Task: estimate the HSE06 result for orthorhombic Rb₂InBrCl₂ (space group Immm).
Answer: calculated Eg (direct) 3.80 eV

Task: estimate the r²SCAN result for cubic Cu₄TiSe₄ (space group P4̄3m).
Answer: atomic volume 19.7 A^3/atom